{"compound": "second transition state in the aqueous oxidation of the Si-Si bond of Si(SiH3)(OH)F-SiH3 (a cluster model of silicon) by H2O2", "system": "3 further explicit waters, etchant at 1 mol/L, multistep oxidation; at this point: Si-O forms, Si-Si breaks, O-O breaks and H transfer", "method": "ωB97M-V/SMD//B3LYP-D4", "Si–Si(leaving group) Wiberg bond index": 0.68, "IAO charge on the central Si atom [e]": 1.24, "IAO partial charge of the leaving silicon atom [e]": 0.36}
{"compound": "bare TiN(100)", "system": "reaction Hf(NMe2)4 → C8H23HfN4* + H* (by C-H scission, on the surface's metal atoms; Hf(NMe2)4 = tetrakis(dimethylamido)hafnium) at a full inhibitor layer of aniline (bound by aniline → C6H6N* + ½ H2; 4.5 per nm²), 1.78 nm² cell, gas at 10 Pa", "method": "transition-state theory on r2SCAN+rVV10", "remark": "not checked against measurements; from a constrained structure, not a true saddle; its electronic state is in doubt; with estimated vibrations", "Arrhenius activation energy referenced to the adsorbed state at 250 °C [eV]": 3.34, "log10 of the attempt frequency for reaction from the adsorbed state in s⁻¹ at 250 °C": 7.8, "log10 of the rate constant from the adsorbed state in s⁻¹ at 250 °C": -24.3}
{"compound": "amorphous In-Ga-Zn-O (In:Ga:Zn = 10:1:1)", "system": "O atom (bonded to 4 In; 3.00 Å from the defect) at interstitial H (charge -1; as a hydroxyl; nearest metals In at 2.4 Å, In at 2.5 Å, In at 2.6 Å, In at 2.9 Å and In at 3.1 Å)", "method": "HSE06 on r2SCAN geometries", "remark": "such values missed their lab check; a learned potential made the glass; it may ionize in a larger cell; metals trap two of the electrons, and in HSE06 such forms are almost never as stable as charge +1", "¹⁷O QCC (C_Q) [MHz]": 2.76}
{"compound": "non-crystalline InGaZnO₄ formed by cooling at 270 kelvin per picosecond", "system": "O atom (of those within 4 Å) whose 1s level changes most at interstitial H (charge -1)", "method": "r2SCAN ΔSCF", "remark": "not checked against measurements; a learned potential made the glass; some sites aren't minima in HSE06; some sites include a lasting rearrangement of the glass; most sites probably have a lower form", "O 1s XPS BE shift variability between sites (1 SD, n = 32) [eV]": 0.39}
{"compound": "CCF₂(ads) → CCF(ads) + F(ads) on the Ir(111) surface", "method": "r2SCAN+rVV10//rev-vdW-DF2", "remark": "the same calculation in rev-vdW-DF2 missed its lab check", "activation energy (Ea) relative to the adsorbed reactant state [eV]": 0.89}
{"compound": "Ta(CH₃O)₅* → Ta(CH₃O)₄* + CH₃O* on Al-terminated Al₃Ta(110)", "method": "rev-vdW-DF2", "remark": "this method puts whole depositions too far uphill", "ΔE of reaction with adsorbates at infinite separation [eV]": -0.17}
{"compound": "gaseous InPhCl2⁺", "system": "doublet, cation of: dichloro(phenyl)indium", "method": "ωB97X-D3(BJ)", "centre-to-ligand In–C distance [Å]": 2.156, "centre-to-ligand In–Cl distance [Å]": 2.270, "minimum bond angle θ(C–In–Cl) [deg]": 113, "largest ∠C–In–Cl [deg]": 117, "Cl–In–Cl angle [deg]": 130}
{"compound": "gas-phase reaction [BH2(NH2)]2 → 2 BH2(NH2)", "method": "a collision-limit estimate on CCSD(T)//PBE0-D3(BJ)", "remark": "not checked against measurements", "upper bound on log10(k∞/s⁻¹) at 200 °C": 12.0}
{"compound": "H₂O(ads) → OH(ads) + H(ads) on the Ru(101̄1) surface", "method": "rev-vdW-DF2", "remark": "not checked against measurements", "ΔE of reaction with adsorbates at infinite separation [eV]": -0.82}
{"compound": "gaseous W(NH3)", "system": "name: amminetungsten", "method": "ωB97X-D3(BJ)", "W–N distance [Å]": 2.197}
{"compound": "AlMe2Cl adsorbate on pristine GaP(110)", "system": "molecularly adsorbed at 0.80 per nm²", "method": "r2SCAN+rVV10", "remark": "this method missed its lab check", "adsorption energy relative to ½ [AlMe2Cl]2 [eV]": -1.09}
{"compound": "monoclinic ZrO₂(1̄11) with 4.5 bridging OH nm⁻²", "system": "etch step *Zr + *OH + HCl(g) + H2O(g) → *Zr-Cl + H2O(g) + H2O(g) (HCl turning OH into H2O, with H2O as the proton's relay), 1.33 nm² slab cell", "method": "ωB97M-V//r2SCAN+rVV10", "remark": "not checked against measurements; a better way to the gas may need less; no saddle was found", "effective activation energy Ea,eff (largest uphill climb from any state to a later one, desorption included) [eV]": 2.38}